Simulation summary

According to DFT-PBE, NbTi₃Si₄ (niobium titanium silicide) (Pm) has a mean Nb-site bond distance (CN = 7) of 2.654 Å.
At the DFT-PBEsol level, Nb₃IrSi₄ (niobium iridium silicide) (Pm) shows a mean Nb-site bond distance (CN = 7) of 2.635 Å.
According to DFT (LDA), NbTiSiGe (Pm) has a mean Nb-site bond distance (CN = 7) of 2.640 Å.
According to DFT-PBEsol, HfNb₃Si₄ (hafnium niobium silicide) (Pm) has a mean Nb-site bond distance (CN = 7) of 2.655 Å.